Computed values

crystal & space group & system & theory & remark & surface energy [J/m²] & lab value \\
\hline
Ta2VC3 & I4/mmm & (110) surface, 4.4 Å film & DFT-PBE & doubtful: it includes the strain energy of another functional's geometry & 1.6 & - \\
C$_{2}$K$_{2}$Pd & P$\bar{3}$m1, no. 164 & (11$\bar{2}$0) surface plane, thickness t = 5.2 Å & PET-OMat-S (machine-learned potential) & - & 0.2 & - \\
Cl$_{3}$FeK & Pnma, no. 62 & (001) surface plane, thickness t = 7.1 Å & PET-OMat-S (machine-learned potential) & - & 0.2 & - \\
ordered Sb$_{2}$Se$_{1.5}$Te$_{1.5}$ & C2/m, no. 12 & (010) surface plane, thickness t = 8.3 Å & MACE-MPA-0 (machine-learned potential) & - & 0.2 & - \\
NiP & Pbca, no. 61 & (010) surface plane, thickness t = 10.3 Å & WC & doubtful: it includes the strain energy of another functional's geometry & 1.2 & - \\
C$_{4}$Si$_{3}$Ti & P3m1, no. 156 & (11$\bar{2}$0) surface plane, thickness t = 7.8 Å & DFT-PBEsol & - & 2.5 & - \\
S$_{2}$Sc$_{2}$Se & I$\bar{4}$m2, no. 119 & (100) surface plane, thickness t = 7.6 Å & DFT-PBEsol & - & 0.5 & - \\
AgLi$_{2}$P & P6$_{3}$/mmc, no. 194 & (0001) surface plane, thickness t = 11.4 Å & DFT-PBEsol & - & 0.5 & - \\
S$_{2}$Sn & I$\bar{4}$2d, no. 122 & (110) surface plane, thickness t = 6.5 Å & PBE+D3 & doubtful: it includes the strain energy of another functional's geometry & 0.7 & - \\
AlW2 & Fmmm & (001) surface, 6.5 Å film & BLYP & doubtful: it includes the strain energy of another functional's geometry & 2.8 & - \\
CoNiPt & Imm2, no. 44 & (010) surface plane, thickness t = 5.4 Å & PET-OMat-S (machine-learned potential) & - & 2.3 & - \\
ordered NiGe$_{0.5}$Si$_{0.5}$ & P2$_{1}$, no. 4 & (100) surface plane, thickness t = 13.7 Å & DFT-r2SCAN & doubtful: it includes the strain energy of another functional's geometry & 0.6 & - \\
rock-salt InTe & - & (110) surface plane, thickness t = 15.6 Å & DFT-PBE & - & 0.3 & - \\
CoFe$_{5}$ & Cmmm, no. 65 & (010) surface plane, thickness t = 12.0 Å & MEAM (force field) & - & 2.4 & - \\
rutile O$_{2}$V & - & (100) surface plane, thickness t = 11.4 Å & PET-OMAD-S (machine-learned potential) & - & 0.7 & - \\
hcp Ni & - & (0001) surface plane, thickness t = 18.4 Å & ADP (force field) & - & 1.9 & Ni (Fm-3m): mean surface energy = 2.3 J/m² \\